formula, system, method, remark, result
the reaction CHNH* → CH* + NH* on Ru/Si-terminated CsCl-type RuSi(110), -, RPBE//rev-vdW-DF2, not checked against measurements, reaction energy (each species adsorbed separately) 0.25 eV
otherwise clean Si(001)-(2×1) surface, "reaction Cl* + H* → HCl(g) (recombinative desorption) at neighbouring atoms of two dimers in one row (Si-Cl and Si-H), surface cell area 2.36 nm²", RPBE//r2SCAN+rVV10, not checked against measurements, reaction energy (to the separated products) 2.03 eV
H-covered Si0.5Ge0.5(100)-(2×1) in which both atoms of every dimer carry one H each, "reaction Ge-H* + BuSH → Ge-SBu* + H2 (BuSH = butanethiol), 1.22 nm² surface unit cell", HSE06-D3(BJ)//r2SCAN+rVV10, not checked against measurements; one random arrangement of the alloy, reaction energy (from the separated reactants to the adsorbed products) -0.69 eV; reaction energy (from the separated reactants to the separated products) -0.63 eV; desorption energy of the gaseous product 0.05 eV
the reaction IrH(CO)3* → IrH(CO)2* + CO* on Ir(111), -, r2SCAN+rVV10//rev-vdW-DF2, this method puts whole depositions too far uphill, reaction energy (each species adsorbed separately) -0.54 eV
CH3C(CH3)NCCH* → CH3C(CH2)NCCH* + H* on Co/Si-terminated CoSi(100), -, RPBE//rev-vdW-DF2, not checked against measurements, reaction energy (each species adsorbed separately) 0.16 eV
amorphous silicon oxycarbide with 9% C and no H (modelled as Si42C10O64), "reaction Si-C + H2O → Si-OH + H-C of one molecule with one Si-C bond, at one 2.05 Å bond picked for a low transition state, with the attacked Si bonded to 2 O and 2 C, and the leaving C to 4 Si at angles of 100°, 101° and 113° to the bond", r2SCAN+rVV10, this method missed its lab check on reaction energies; the glass is a bond-switching model, "reaction energy (from the free gas and the empty glass, negative if favourable) -1.10 eV"
CH2CH2OH* → CH2CHOH* + H* on Ru(0001), -, r2SCAN+rVV10//rev-vdW-DF2, not checked against measurements, reaction energy (each species adsorbed separately) -0.45 eV
"AlN(0001), with NH2 on three in four of the top Al atoms and NH3 on the rest, carrying the product of N-H* + Ru(EtCp)2 → N-Ru(EtCp)* + EtCpH", "reaction Ru(EtCp)* + H2 → RuH* + EtCpH, 1.00 nm² surface unit cell", r2SCAN+rVV10, not checked against measurements; the polar slab has an unscreened field; the precursor's own reaction is doubtful; the reference surface relaxed to a lower form, reaction energy (from the separated reactants to the adsorbed products) 0.96 eV
bare molybdenum(110), "reaction Ru(EtCp)2 → C14H17Ru* + H* (by C-H scission; Ru(EtCp)2 = bis(ethylcyclopentadienyl)ruthenium) at a full inhibitor layer of trimethoxy(propyl)silane (bound by Si(nPr)(OMe)3 → SiC5H13O2* + CH2O* + ½ H2; 2.0 per nm²), 1.54 nm² surface unit cell", optB88-vdW//r2SCAN+rVV10, not checked against measurements, reaction energy (from the separated reactants to the adsorbed products) -0.52 eV
splitting of an adsorbed N2H4 molecule into 2 NH2 adspecies on W(110), -, rev-vdW-DF2, not checked against measurements, reaction energy (each species adsorbed separately) -2.76 eV
the reaction CH3CCH* → CH3CC* + H* on Rh(111), -, RPBE//rev-vdW-DF2, not checked against measurements, reaction energy (each species adsorbed separately) 0.37 eV
bare β-Si3N4(0001), "reaction Hf(NMe2)4 → Hf(NMe2)3* + NMe2* (dissociative adsorption), 1.50 nm² cell", HSE06-D3(BJ)//r2SCAN+rVV10, not checked against measurements; other bonds change too, reaction energy (from the separated reactants to the product) -6.29 eV
elementary step SiH3Br* → SiH3* + Br* on the Si termination of C54-TiSi2(111) at 17.6 nm⁻² Si precoverage, 1.36 nm² surface supercell, rev-vdW-DF2, not checked against measurements; the surface itself rearranges; the layer rearranges into a lower form than its reference; the layer has a lower arrangement that the search missed; the search may have missed a lower arrangement of the layer, reaction energy (each species adsorbed separately) -1.56 eV
bare (10-10) surface of wurtzite ZnO, "etch step *Zn + *OH + HCl(g) → *Zn-Cl + H2O(g) (HCl turning OH into H2O; once the site has reacted with 1 HCl), 1.34 nm² supercell", rev-vdW-DF2//r2SCAN+rVV10, not checked against measurements, reaction energy (from the separated reactants to the separated products) -0.28 eV
reaction Ir(acac)2* + H* → Ir(acac)* + Hacac* on Si-terminated IrSi(011) (axes b < a < c), "Hacac: acetylacetone (enol), acac: acetylacetonate", RPBE//rev-vdW-DF2, this method puts whole depositions too far uphill, reaction energy (each species adsorbed separately) 0.09 eV
the reaction Ni(CH3N(CH2)CH2CH2N(CH3)CH3)* → Ni* + CH3N(CH2)CH2CH2N(CH3)CH3* on Al/Ni-terminated NiAl(110), -, RPBE//rev-vdW-DF2, this method puts whole depositions too far uphill, reaction energy (each species adsorbed separately) 0.77 eV